CoAl₄ [No. 139] | MS1 | formation energy: -0.26 eV atom⁻¹; vs measured: CoAl4 (phase not stated): formation enthalpy = -38.5 kcal/mol, or -0.334 eV/atom (298 K)
SrCd₂N₂ [No. 164] | rev-vdW-DF2 | volume per atom: 16.9 Å^3/atom
CdPbF6 [R-3], on the lattice of MgPbF6 | PBEsol (remark: without LO-TO splitting) | highest-frequency Γ mode without LO–TO splitting: 530 cm⁻¹
inverse Heusler Fe₂CoSi, -0.75% biaxial strain in the (001) plane | HSE06 (remark: doubtful: the cells may be in different spin or electronic states, so their differences needn't come from the stated change; without LO-TO splitting) | highest-frequency Γ mode without LO–TO splitting: 351 cm⁻¹
Y₂CuZnBi₂O₂ [No. 115] | r²SCAN+rVV10 | average DOS within approximately ±0.2 eV of the Fermi level: 0.142 states/eV per atom
ordered Mo₀.₅W₀.₅Ge₂ [No. 65], at 6 GPa | HSE06 (remark: without LO-TO splitting) | highest-frequency Γ mode without LO–TO splitting: 291 cm⁻¹
AgPdAl₂ [No. 225] | HSE06 | average DOS within approximately ±0.2 eV of the Fermi level: 0.167 states/eV per atom
Cu₂AlBSe₄ [No. 82], +3% uniaxial strain along [001] | PBEsol | volume per atom: 19.0 Å^3/atom